Calculations on Ir/Co3/Cu1/Ag1 at +0.5% strain with DFT (PBEsol) yield an elastic energy E_el of the magnetic film plus cap of 2.41 J/m².
With DFT (PBEsol), we obtain for the Pt/Co3/Ag1 stack under −2.4% strain an elastic energy E_el of the magnetic film plus cap of 2.02 J/m².